First-principles data

[dielectric-dependent r2SCAN hybrid on r2SCAN geometries] Si [Fd-3m], interstitial O at the 90° Shockley partial, Burgers vector 1/6⟨112⟩, line along ⟨110⟩, glide plane (111), core structure: glide set, with the single-period reconstruction, one defect per 15.4 Å of line (remark: the same calculation in r2SCAN missed its lab check; may be wrong, to judge by measurements): E_b to the dislocation (q = 0, E_b > 0 attractive) = 0.95 eV
[dielectric-dependent r2SCAN hybrid on r2SCAN geometries] Ge [Fd-3m], P substituting for Ge at the 90° Shockley partial, Burgers vector 1/6⟨112⟩, line along ⟨110⟩, glide plane (111), core structure: glide set, with the double-period reconstruction, one defect per 16.1 Å of line (remark: the same calculation in r2SCAN missed its lab check in Si; an electronic state is unsure): E_b to the dislocation (q = +1, E_b > 0 attractive) = 0.38 eV
[RPBE] Co [P63/mmc], Nb on Co's site at the basal ⟨a⟩ edge dislocation, Burgers vector 1/3⟨11-20⟩, line along ⟨1-100⟩, glide plane (0001), one defect per 8.7 Å of line (remark: the same calculation in r2SCAN missed its lab check in other metals): defect–dislocation binding energy, positive for attraction = 0.41 eV
[RPBE on PBEsol geometries] Mo [Im-3m], Ti_Mo at a ⟨100⟩-type edge dislocation, Burgers vector ⟨100⟩, line along ⟨011⟩, glide plane (011), one defect per 8.9 Å of line (remark: the same calculation in r2SCAN missed its lab check in other metals): defect–dislocation binding energy, positive for attraction = 0.06 eV
[GGA-PBEsol] W [Im-3m], interstitial chlorine atom at the 71° 1/2⟨111⟩ dislocation (mixed character), Burgers vector 1/2⟨111⟩, line along ⟨111⟩, glide plane (110), one defect per 8.2 Å of line (remark: the same calculation in r2SCAN missed its lab check): defect–dislocation binding energy, positive for attraction = 6.14 eV
[r²SCAN] GaAs [F-43m], interstitial Cu at the As-core 90° Lomer dislocation, Burgers vector 1/2⟨110⟩, line along ⟨110⟩, glide plane (001), core structure: 5/7 ring, one defect per 16.0 Å of line (remark: this method missed its lab check in Si; includes the potential of a charged line, which depends on the cell; the crystal between the cell's cores is strongly sheared): segregation energy to the dislocation with E_F at VBM + 0.24 eV, sign chosen so that positive means attraction = 0.15 eV, segregation energy to the dislocation with E_F at VBM + 0.37 eV, sign chosen so that positive means attraction = 0.26 eV
[HSE06 on r2SCAN geometries] GaN [P63mc], Se on N's site at the perfect basal screw dislocation, Burgers vector 1/3⟨11-20⟩, line along ⟨11-20⟩, core structure: shuffle set, in the middle of a six-membered ring, one defect per 12.7 Å of line (remark: the same calculation in r2SCAN missed its lab check in Si): segregation energy to the dislocation with E_F at VBM + 0.16 eV, sign chosen so that positive means attraction = 1.20 eV, segregation energy to the dislocation with E_F at VBM + 2.98 eV, sign chosen so that positive means attraction = 1.20 eV
[GGA-PBEsol] Ru [P63/mmc], interstitial H at the prismatic ⟨a⟩ edge dislocation, Burgers vector 1/3⟨11-20⟩, line along [0001], glide plane (1-100), one defect per 8.5 Å of line (remark: the same calculation in r2SCAN missed its lab check in other metals): defect–dislocation binding energy, positive for attraction = 0.39 eV
[r2SCAN on PBEsol geometries] Ir [Fm-3m], Zn solute substituting for Ir at the 60° dislocation with Burgers vector 1/2⟨110⟩, Burgers vector 1/2⟨110⟩, line along ⟨110⟩, glide plane (111), one defect per 8.1 Å of line (remark: this method missed its lab check in other metals): defect–dislocation binding energy, positive for attraction = 0.53 eV
[r2SCAN on RPBE geometries] Fe [Im-3m], substitutional Si (Fe site) at the 1/2⟨111⟩ dislocation of edge character, Burgers vector 1/2⟨111⟩, line along ⟨112⟩, glide plane (110), one defect per 7.0 Å of line (remark: this method missed its lab check; functionals differ widely in iron; may be wrong, to judge by measurements): defect–dislocation binding energy, positive for attraction = 0.29 eV
[RPBE on PBEsol geometries] Rh [Fm-3m], S solute substituting for Rh at the 60° dislocation with Burgers vector 1/2⟨110⟩, Burgers vector 1/2⟨110⟩, line along ⟨110⟩, glide plane (111), one defect per 8.0 Å of line (remark: the same calculation in r2SCAN missed its lab check in other metals): defect–dislocation binding energy, positive for attraction = 0.74 eV
[GGA-PBEsol] Cu [Fm-3m], substitutional Re (Cu site) at the 1/2⟨110⟩ dislocation of edge character, Burgers vector 1/2⟨110⟩, line along ⟨112⟩, glide plane (111), one defect per 8.7 Å of line (remark: the same calculation in r2SCAN missed its lab check): defect–dislocation binding energy, positive for attraction = 0.11 eV
[r²SCAN] AlN [P63mc], Al-site Mg at a c-type TSD, Burgers vector [0001], line along [0001], lowest core structure found, one defect per 10.0 Å of line (remark: this method missed its lab check in Si): segregation energy to the dislocation with E_F at VBM + 1.18 eV, sign chosen so that positive means attraction = 2.35 eV, segregation energy to the dislocation with E_F at VBM + 3.33 eV, sign chosen so that positive means attraction = 1.90 eV
[GGA-PBEsol] Nb [Im-3m], interstitial F at the 1/2⟨111⟩ edge dislocation, Burgers vector 1/2⟨111⟩, line along ⟨112⟩, glide plane (110), one defect per 8.0 Å of line (remark: the same calculation in r2SCAN missed its lab check in other metals): defect–dislocation binding energy, positive for attraction = 0.76 eV
[HSE06 on r2SCAN geometries] SiC [P63mc], boron on the carbon sublattice at the C core of a basal 90° Shockley partial, 4H polytype, Burgers vector 1/3⟨1-100⟩, line along ⟨11-20⟩, glide plane (0001), core structure: glide set, with the double-period reconstruction, one defect per 12.3 Å of line (remark: the same calculation in r2SCAN missed its lab check in Si): E_b to the dislocation (q = -1, E_b > 0 attractive) = 1.28 eV, E_b to the dislocation (q = +1, E_b > 0 attractive) = 3.11 eV, E_b to the dislocation (q = 0, E_b > 0 attractive) = 2.05 eV
[r2SCAN on PBEsol geometries] Al [Fm-3m], S on Al's site at the 1/2⟨110⟩ edge dislocation, Burgers vector 1/2⟨110⟩, line along ⟨112⟩, glide plane (111), one defect per 9.8 Å of line (remark: this method missed its lab check): defect–dislocation binding energy, positive for attraction = 0.99 eV